First-principles data

Task: estimate the PBEsol result for the band of the Ga-O stretch of OH bonded to Ga (one mode per cell) at the reacting site after the step O-H* + O-ZnEt* → (O)2Zn* + C2H6 (earlier: ZnEt2 binds at O-H and loses Et as C2H6) on amorphous InGaZnO4 with a surface OH density of 6.9 nm⁻² (A_cell = 1.2 nm²) (remark: not checked against measurements; one small patch, and a learned potential made the glass; the product may have lower forms).
Answer: infrared intensity (per cell, field normal to the surface) 1.4 km/mol

Task: estimate the PBEsol result for the band of the symmetric N-H stretch of hydrogen-bonded NH2 bonded to Si (one mode per cell) at the reacting site after the step N-H* + RuCp2 → N-Ru(C5H5)* + CpH on β-Si3N4(0001) with 6.0 NH2 and 6.0 NH per nm² (1.5 nm² cell) (remark: not checked against measurements; the product may have lower forms).
Answer: infrared intensity (per cell, field normal to the surface) 1.2 km/mol

Q: What does rev-vdW-DF2 give for the band of the O-H stretch of weakly hydrogen-bonded OH bonded to Si (mixed with the O-H stretch of weakly hydrogen-bonded OH bonded to La and Si; one mode per cell) at the reacting site after the step La-O-H* + Hf(NMe2)4 → La-O-Hf(NMe2)3* + HNMe2 (earlier: LaCp3 binds at O-H and loses Cp as CpH, then H2O replaces the grafted group's Cp with OH, releasing CpH (twice)) on α-cristobalite SiO2(101) with 4.9 single silanols per nm² (1.6 nm² cell) (remark: not checked against measurements; other bonds also changed, which the equation doesn't show; the product may have lower forms)?
A: The infrared intensity (per cell, field normal to the surface) is 8.2 km/mol.

Task: estimate the rev-vdW-DF2 result for the band of the skeletal bend at N bonded to two C and Hf (mixed with the skeletal bend at Hf bonded to three N and Si; the 2nd highest in wavenumber of 3 such; one mode per cell) at the reacting site after the step Si-H* + Hf(NEt2)4 → Si-Hf(NEt2)3* + HNEt2 on Si(100)-(2×1), with one H on each dimer atom (1.2 nm² cell) (remark: not checked against measurements; the product may have lower forms).
Answer: infrared intensity (per cell, field normal to the surface) 3.2 km/mol

Task: estimate the PBEsol result for the band of the antisymmetric N-H stretch of weakly hydrogen-bonded NH2 bonded to two Hf (one mode per cell) at the reacting site after the step N-H* + MoO2Cl2 → N-MoO2Cl* + HCl on aminated m-HfO2(001) (bridging NH2: 3.8 nm⁻², bridging OH: 3.8 nm⁻²) (A_cell = 1.1 nm²) (remark: not checked against measurements; the product may have lower forms).
Answer: infrared intensity (per cell, field normal to the surface) 1.3 km/mol

Task: estimate the r2SCAN+rVV10 result for the band of the antisymmetric deformation of CH3 bonded to C (mixed with the antisymmetric deformation of CH3 bonded to N; scissor of CH2 bonded to C and N; 9 modes per cell) at the reacting site after the step Hf(NEtMe)4 → Hf(NEtMe)3* + NEtMe* on clean Ge(100)-p(2×2) with buckled dimers (A_cell = 1.3 nm²) (remark: not checked against measurements; the product may have lower forms).
Answer: infrared intensity (per cell, field normal to the surface) 14 km/mol

Q: What does PBEsol give for the band of the O-H stretch of hydrogen-bonded OH bonded to two Al and Ti (the higher in wavenumber of 2 such; one mode per cell) at the reacting site after the step O-SiMe3* + TiCl4 → O-TiCl3* + SiMe3Cl (earlier: SiMe3(NMe2) binds at O-H and loses NMe2 as HNMe2) on hydroxylated α-Al2O3(0001), with 15.3 bridging OH per nm² (1.4 nm² cell) (remark: not checked against measurements; the product may have lower forms; rough, from few k-points)?
A: The infrared intensity (per cell, summed over both in-plane directions) is 800 km/mol.

Q: What does PBEsol give for the band of the antisymmetric W-C stretch of C bonded to O and three W (mixed with the symmetric W-O stretch of O bonded to C and two W; the higher in wavenumber of 2 such; one mode per cell) at the reacting site after the step Mo(CO)6 → Mo(CO)5* + CO* on clean W(110) surface (A_cell = 1.1 nm²) (remark: not checked against measurements; the product may have lower forms)?
A: The infrared intensity (per cell, field normal to the surface) is 0.0 km/mol.

Task: estimate the PBEsol result for the band of the antisymmetric C-H stretch of CH3 bonded to N (the lower in wavenumber of 2 such; one mode per cell) at the reacting site after the step SiMe3(NMe2) → SiMe3* + NMe2* on bare InP(110) (A_cell = 1.5 nm²) (remark: not checked against measurements; the product may have lower forms; rough, from few k-points).
Answer: infrared intensity (per cell, summed over both in-plane directions) 56 km/mol

Task: estimate the rev-vdW-DF2 result for the band of the scissor of CH2 bonded to C and Ir (mixed with the C-C stretch of CH2 bonded to C and Ir; one mode per cell) at the reacting site after the step Pt(MeCp)Me3 → C9H15Pt* + H* (Pt(MeCp)Me3 dissociates at a C-H bond of the ring's methyl) on clean Ir(111) surface (A_cell = 1.0 nm²) (remark: not checked against measurements; the product may have lower forms).
Answer: infrared intensity (per cell, field normal to the surface) 0.1 km/mol

Task: estimate the r2SCAN+rVV10 result for the band of the symmetric Ru-C stretch of C bonded to two C and three Ru (mixed with the Ru-C stretch of CH bonded to two C and Ru; one mode per cell) at the reacting site after the step C5H5* → C5H4* + H* (earlier: Cp is adsorbed alone) on clean Ru(0001) surface (A_cell = 1.0 nm²) (remark: not checked against measurements; the product may have lower forms).
Answer: infrared intensity (per cell, field normal to the surface) 2.3 km/mol

Task: estimate the PBEsol result for the band of the bend of OH bonded to three In (the higher in wavenumber of 2 such; one mode per cell) at the reacting site before the step O-H* + MoO2Cl2 → O-MoO2Cl* + HCl on hydroxyl-bearing (111) face of In2O3 (bixbyite structure) with 3.4 OH per nm² in bridging sites (A_cell = 1.8 nm²) (remark: not checked against measurements).
Answer: infrared intensity (per cell, field normal to the surface) 0.9 km/mol

Q: What does PBEsol give for the band of the scissor of NH2 bonded to Al (6 modes per cell) at the reacting site before the step N-H* + MoO2Cl2 → N-MoO2Cl* + HCl on AlN(10-10), with one NH2 on each top Al and one H on each top N (0.9 nm² cell) (remark: not checked against measurements; rough, from few k-points)?
A: The infrared intensity (per cell, summed over both in-plane directions) is 9.9 km/mol.

Q: What does r2SCAN+rVV10 give for the band of the in-plane vibration of H bonded to three Mo (mixed with the up-and-down vibration of H bonded to three Mo; the higher in wavenumber of 2 such; one mode per cell) at the reacting site after the step NH3 → NH2* + H* (NH3 dissociates at a bond to H) on Mo(110), with half a layer of O in threefold hollows (2×1) (1.1 nm² cell) (remark: not checked against measurements; the product may have lower forms)?
A: The infrared intensity (per cell, field normal to the surface) is 1.1 km/mol.

Task: estimate the PBEsol result for the band of the bend of OH bonded to three La (mixed with the bend of OH bonded to two La; the 2nd highest in wavenumber of 3 such; 2 modes per cell) at the reacting site before the step O-H* + MoO2Cl2 → O-MoO2Cl* + HCl on hydroxylated hexagonal La2O3(0001), with 10.0 OH per nm² (1.2 nm² cell) (remark: not checked against measurements; one of several forms of this termination; rough, from few k-points).
Answer: infrared intensity (per cell, summed over both in-plane directions) 220 km/mol

Q: What does r2SCAN+rVV10 give for the band of the symmetric Si-C stretch of CH3 bonded to Si (one mode per cell) at the reacting site after the step SiMe3(NMe2) → SiMe3* + NMe2* on bare InAs(110) (A_cell = 1.6 nm²) (remark: not checked against measurements; the product may have lower forms)?
A: The infrared intensity (per cell, field normal to the surface) is 3.8 km/mol.